| Crystal | Space group | Theory | Remark | Hole conductivity effective mass (directional harmonic mean) [m0] |
|---|---|---|---|---|
| CaMg<sub>3</sub>Si<sub>2</sub> | Pn-3m, #224 | r2SCAN meta-GGA | doubtful | 0.331 |